Within DD-RSH-CAM, F on Se's site in rock-salt PbSe in Fm-3m (remark: a further charge may be stable; this method missed its lab check) is found to have a q_max (stable charge states) of 1 e and a lowest thermodynamically stable charge state of 0.00 e.

Re on In's site in In3AlAs4 in P-43m (an ordered alloy) was studied in r2SCAN+rVV10 with HSE06 band edges (remark: a charge may not be stable), where its q_max (stable charge states) equals 2 e.

Within HSE, Cu_i in α-molybdenum(VI) oxide (remark: a lower state may be missing; a charge may not be stable; a further charge may be stable; this method missed its lab check) is found to have a q_max (stable charge states) of 3 e.

Interstitial Ag in orthorhombic Sb2Se3 in Pnma was studied in HSE (remark: a lower state may be missing; a charge may not be stable; this method missed its lab check), where its q_max (stable charge states) equals 3 e.

Within HSE, Au on As's site in monoclinic As2Se3 in P21/c (on the 4e site with 3 Se neighbours at a mean 2.43 Å) (remark: a further charge may be stable) is found to have a q_max (stable charge states) of 2 e and a lowest thermodynamically stable charge state of -2 e.

Zn on Bi's site in BiSbTe3 in P2/m (an ordered alloy) was studied in r2SCAN+rVV10 with HSE06 band edges (remark: this method missed its lab check), where its q_max (stable charge states) equals 0.00 e and its lowest thermodynamically stable charge state equals -1 e.

Within r2SCAN with HSE06 band edges, B_i in InAl3P4 in P-43m (alloy with an ordered atomic arrangement) (remark: a lower state may be missing) is found to have a q_max (stable charge states) of 3 e and a lowest thermodynamically stable charge state of -1 e.

Within r2SCAN+rVV10 with HSE06 band edges, I_Te in Mg3CdTe4 in P-43m (alloy with an ordered atomic arrangement) (remark: a further charge may be stable; this method missed its lab check) is found to have a q_max (stable charge states) of 1 e and a lowest thermodynamically stable charge state of -1 e.

Within DD-RSH-CAM, interstitial Mo in GaAl3P4 in P-43m (an ordered alloy) (remark: a lower state may be missing; a further charge may be stable; a charge may not be stable; this method missed its lab check) is found to have a q_max (stable charge states) of 3 e.

C_i in MgZn3Se4 in P-43m (alloy with an ordered atomic arrangement) was studied in HSE (remark: a lower state may be missing; this method missed its lab check), where its q_max (stable charge states) equals 2 e and its lowest thermodynamically stable charge state equals -1 e.

Within r2SCAN+rVV10 with HSE06 band edges, Br_Sb in Al4Sb3As in P-43m (alloy with an ordered atomic arrangement) is found to have a q_max (stable charge states) of 2 e and a lowest thermodynamically stable charge state of 0.00 e.

Within r2SCAN with HSE06 band edges, Te_C in boron carbide in Cm (Wyckoff 2a site, 6-fold coordinated by B, mean neighbour distance 1.74 Å) (remark: a further charge may be stable) is found to have a q_max (stable charge states) of 2 e and a lowest thermodynamically stable charge state of -2 e.